First-principles data

r2SCAN+rVV10 gives Na3GdBr6 (P21/c) a shear modulus G of 9.8 GPa, an elastic modulus of 25.5 GPa, a Poisson coefficient of 0.30, a calculated density of 4.05 g/cm3, an inverse volume compressibility of 20.6 GPa and a universal elastic anisotropy index of 0.39.
r2SCAN meta-GGA predicts that In3AgTi4 (I4/mmm) has a shear modulus G of 59.0 GPa, an elastic modulus of 148 GPa, a Poisson coefficient of 0.26, a calculated density of 7.12 g/cm3, an inverse volume compressibility of 103 GPa and a universal elastic anisotropy index of 0.88.
r2SCAN meta-GGA predicts that CoFeSc4 (P4/mmm) has a shear modulus G of 39.8 GPa, an elastic modulus of 100 GPa, a Poisson coefficient of 0.26, a calculated density of 4.20 g/cm3, an inverse volume compressibility of 68.9 GPa and a universal elastic anisotropy index of 0.10.
r2SCAN meta-GGA predicts that PtSrP2O7 (Imma) has a shear modulus G of 32.8 GPa, an elastic modulus of 85.3 GPa, a Poisson coefficient of 0.30, a calculated density of 5.03 g/cm3, an inverse volume compressibility of 67.6 GPa and a universal elastic anisotropy index of 0.88.
r2SCAN+rVV10 gives C26H10F2N4S2 (P-1) a shear modulus G of 8.1 GPa, an elastic modulus of 20.5 GPa, a Poisson coefficient of 0.26, a calculated density of 1.67 g/cm3, an inverse volume compressibility of 13.7 GPa and a universal elastic anisotropy index of 1.6.
r2SCAN meta-GGA predicts that CaYMg4 (F-43m) has a shear modulus G of 24.7 GPa, an elastic modulus of 60.9 GPa, a Poisson coefficient of 0.23, a calculated density of 2.32 g/cm3, an inverse volume compressibility of 38.1 GPa and a universal elastic anisotropy index of 0.43.
r2SCAN meta-GGA predicts that Tl4UO11C3 (C2/c) has a shear modulus G of 8.7 GPa, an elastic modulus of 23.5 GPa, a Poisson coefficient of 0.35, a calculated density of 6.63 g/cm3, an inverse volume compressibility of 25.7 GPa and a universal elastic anisotropy index of 0.39.
r2SCAN meta-GGA gives Pd3TiLa2Sb4 (P-4m2) a shear modulus G of 25.4 GPa, an elastic modulus of 69.8 GPa, a Poisson coefficient of 0.38, a calculated density of 8.03 g/cm3, an inverse volume compressibility of 93.7 GPa and a universal elastic anisotropy index of 0.96.
r2SCAN meta-GGA predicts that PtTa (Pmma) has a shear modulus G of 113 GPa, an elastic modulus of 297 GPa, a Poisson coefficient of 0.31, a calculated density of 19.2 g/cm3, an inverse volume compressibility of 263 GPa and a universal elastic anisotropy index of 0.98.
r2SCAN meta-GGA gives Tl2CuAsO4 (P21) a shear modulus G of 9.7 GPa, an elastic modulus of 25.2 GPa, a Poisson coefficient of 0.30, a calculated density of 7.18 g/cm3, an inverse volume compressibility of 20.4 GPa and a universal elastic anisotropy index of 1.1.
r2SCAN meta-GGA gives Ba3Cu2O5 (Immm) a shear modulus G of 46.5 GPa, an elastic modulus of 120 GPa, a Poisson coefficient of 0.29, a calculated density of 6.33 g/cm3, an inverse volume compressibility of 97.1 GPa and a universal elastic anisotropy index of 0.11.
r2SCAN+U predicts that post-spinel Mn2NaO4 has a shear modulus G of 74.0 GPa, an elastic modulus of 184 GPa, a Poisson coefficient of 0.24, a calculated density of 4.61 g/cm3, an inverse volume compressibility of 110 GPa and a universal elastic anisotropy index of 0.76.
r2SCAN meta-GGA gives CdCu2Zr (Fm-3m) a shear modulus G of 57.9 GPa, an elastic modulus of 151 GPa, a Poisson coefficient of 0.30, a calculated density of 8.58 g/cm3, an inverse volume compressibility of 127 GPa and a universal elastic anisotropy index of 0.93.
r2SCAN+U predicts that RbFeP2O7 (P21/c) has a shear modulus G of 39.3 GPa, an elastic modulus of 96.9 GPa, a Poisson coefficient of 0.23, a calculated density of 3.47 g/cm3, an inverse volume compressibility of 59.4 GPa and a universal elastic anisotropy index of 0.35.
r2SCAN meta-GGA predicts that Sn6Rh4Ba (I-42m) has a shear modulus G of 54.0 GPa, an elastic modulus of 139 GPa, a Poisson coefficient of 0.28, a calculated density of 8.63 g/cm3, an inverse volume compressibility of 106 GPa and a universal elastic anisotropy index of 0.78.
r2SCAN meta-GGA gives Ru4MnCr (Amm2) a shear modulus G of 126 GPa, an elastic modulus of 319 GPa, a Poisson coefficient of 0.27, a calculated density of 10.6 g/cm3, an inverse volume compressibility of 229 GPa and a universal elastic anisotropy index of 0.11.